DFT results

| crystal | case | theory | remark | result |
|---|---|---|---|---|
| N interstitial defect near the interface between SiO2 and the underlying Si3N4 | 3.1 Å into the amorphous Si3N4 from interface 1, bonded to 1 N + 2 Si at charge +1, bonded to 3 Si at charge -3 | HSE06 hybrid DFT | one site in one model; this method missed its lab check | isotropic N-14 hyperfine coupling of the atom with the most spin (charge state -2) 36.2 MHz |
| defect complex of N_O and H near the interface of amorphous HfO2 on amorphous In2O3 | 2.3 Å into the amorphous In2O3 from interface 1 | HSE06 hybrid DFT | one site in one model; the passivant doesn't stay bonded at the defect; its depth differs with its charge; this method missed its lab check | isotropic N-14 hyperfine coupling of the atom with the most spin (charge state +1) 25.0 MHz |
| O vacancy with 2 of its neighboring O swapped for 2 N, near the a-Al2O3/a-SiO2 interface | 0.6 Å into the amorphous Al2O3 from interface 1 | HSE06 hybrid DFT | one site in one model; this method missed its lab check | isotropic N-14 hyperfine coupling of the atom with the most spin (charge state +1) 21.6 MHz |
| O vacancy with 2 of its neighboring O swapped for 2 N, near the a-SiO2/a-InGaZnO4 interface | 3.3 Å into the amorphous InGaZnO4 from interface 1 | HSE06 hybrid DFT | one site in one model; this method missed its lab check | isotropic N-14 hyperfine coupling of the atom with the most spin (charge state +4) 23.9 MHz |
| N-on-O substitutional defect near the amorphous HfO2/amorphous InGaZn4O7 heterointerface | 0.2 Å into the amorphous InGaZn4O7 from interface 2, at a site bonded to 2 Hf + 1 Zn | HSE06 hybrid DFT | one site in one model; this method missed its lab check | isotropic N-14 hyperfine coupling of the atom with the most spin (charge state +4) 35.6 MHz |
| V_Al near the Si3N4/Al0.25Ga0.75N interface on the polar faces of Al0.25Ga0.75N | 5.8 Å into the Al0.25Ga0.75N from interface 1, the metal face, (0001), of Al0.25Ga0.75N against Si3N4, at a site bonded to 4 N | HSE06 hybrid DFT | one site in one model; this method missed its lab check | isotropic N-14 hyperfine coupling of the atom with the most spin (charge state 0) 13.1 MHz |
| N-on-O substitutional defect near the amorphous Al2O3/amorphous InGaZn4O7 heterointerface | 5.2 Å into the amorphous Al2O3 from interface 1, at a site bonded to 3 Al | HSE06 hybrid DFT | one site in one model; this method missed its lab check | isotropic N-14 hyperfine coupling of the atom with the most spin (charge state 0) 24.3 MHz |
| V_O+NH defect near the interface of a-HfO2 on single-layer WS2 | 1.1 Å into the amorphous HfO2 from interface 1 | HSE06+D3(BJ) | one site in one model; this method missed its lab check | isotropic N-14 hyperfine coupling of the atom with the most spin (charge state +1) 31.8 MHz |